DFT results

CrN6H18I7 (C2/m, No. 12) / r2SCAN+U+rVV10 / other spins edge below the valence band top: 0.00 eV / other spins edge above the conduction band bottom: 0.01 eV
LaYPS (R3m, No. 160) / r²SCAN / mean Bader basin volume (La): 22.2 Å³ / mean Bader basin volume (Y): 15.5 Å³ / mean Bader basin volume (P): 30.7 Å³ / mean Bader basin volume (S): 28.9 Å³